With rev-vdW-DF2, we obtain for the reaction CH3N(CH)CH3* + O* → CH3N(C)CH3* + OH* on the Ru(0001) surface a carbon-hydrogen distance in the activated complex (bond being broken) of 1.46 Å, a forming H-O bond distance at the TS of 1.30 Å, an absolute value of the transition-state imaginary frequency, frozen slab of 1598 1/cm, a transition-state net Bader charge of the adsorbate of -1.00 e and a ZPE difference between transition state and initial state of -0.16 eV.